Ca-Fe-Cu compound Ca2Fe2Cu [Immm, No. 71] by DFT-r2SCAN (remark: not the ground state) => calculated band gap 0.00 eV
LaNa2BiS4 [P-1], -3% uniaxial strain along [001] by DFT-r2SCAN => hole mass (harmonic mean over directions) 1.036 m_e, energy relative to the unstrained cell 4.810 meV/atom, uniaxial stress, positive in tension -2.139 GPa
Pt-Zn-In compound Pt2ZnIn2 [P-3m1, No. 164], external pressure of 8 GPa by HSEsol => bulk modulus 184 GPa
C2HfN2TaTi2 [C2/m, No. 12] by DFT-HSE06 => calculated band gap 0.00 eV
zinc cadmium mercury sulfide (ZnCd2HgS4) [I-42m, No. 121] by PET-OMat-S (machine-learned potential) => lowest optical phonon at the zone centre (negative if imaginary) 45.62 cm⁻¹
Y4GaAlN6 [C2/m] by DFT-PBEsol => volume 12.7 Å³/atom
Ag2CaGeS3Se [P2_1, No. 4], in the SrAg2GeS3Se lattice by DFT-PBEsol => calculated band gap 0.23 eV
Hg5STe4 [Imm2] by DFT-r2SCAN => volume 33.5 Å³/atom
C7H8Se [P2_1, No. 4] by HSE06+D3(BJ) => calculated band gap 4.20 eV
Co-Cu-In-Bi compound Co3CuInBi [P3m1, No. 156] by PET-OMat-S (machine-learned potential) (remark: without LO-TO splitting) => highest zone-center phonon 210 cm-1
As4CsN3O6 [P6/mmm, No. 191], sheared by +5.4% between the [1-100] and [11-20] axes by WC => calculated band gap 2.39 eV
lead zinc oxide (PbZn2O3) [Immm, No. 71] by DFT-PBEsol => bulk modulus 137 GPa
nickel oxide (NiO) [I4/m, No. 87] by BEEF-vdW => density of states within about 0.2 eV of the Fermi level 0.847 states/eV per atom
Ga3In3Se4Te2 [Cm, No. 8] by r2SCAN+D3(BJ) => lattice constant a 17.01 Å, lattice constant b 3.997 Å, lattice constant c 12.43 Å, density 5.352 g/cm³, mean distance to the nearest neighbour 2.548 Å, β of the conventional cell 124.3 °
Hf3Mn2Ag [P4/mmm], at 10 GPa by DFT-r2SCAN => change in volume -5.858 %
Co-Pt-Pd-Ni compound Co3PtPdNi7 [Fmmm, No. 69] by EAM (force field) (remark: without LO-TO splitting) => highest zone-center phonon 311 cm-1
Co-Rh-Zn compound Co4Rh5Zn [P4/mmm, No. 123], +2% [100] uniaxial strain, lateral dimensions fixed by DFT-PBEsol => mean distance to the nearest neighbour 2.555 Å, shortest distance from Co to its first shell of neighbours 2.529 Å, longest distance from Co to its first shell of neighbours 2.686 Å
LaGaH4F2 [I4/mmm] by HSE06+BSE (remark: doubtful) => binding energy of the lowest direct exciton 1.295 eV, energy of the lowest bright exciton 2.706 eV
Br5Cs2HfI [I4mm, No. 107], +2% biaxial (110) strain at constant perpendicular cell length by sX-LDA => calculated smallest direct gap 3.388 eV
Bi2GeHg [I-42d, No. 122] by DFT-r2SCAN => formation energy 0.19 eV/atom
Co-Cu-Au compound Co6CuAu [P2/m, No. 10] by EAM (force field) => volume 12.0 Å³/atom
NaBiS2 [R3m] by DFT-PBEsol => density 5.136 g/cm³, mean distance to the nearest neighbour 2.841 Å, lattice constant a 3.976 Å, lattice constant c 20.98 Å, mean distance from the Na site to its 6 nearest neighbours 2.956 Å
Zn-Sn compound Zn3Sn5 [Pmmm, No. 47] by DFT-r2SCAN => formation energy 0.26 eV/atom
BrCl4InK4 [Cm, No. 8], -1.2% isotropic strain within the (001) plane by DFT-r2SCAN => hole mass (harmonic mean over directions) 0.895 m_e, energy relative to the unstrained cell 1.267 meV/atom, mean in-plane stress, positive in tension -0.439 GPa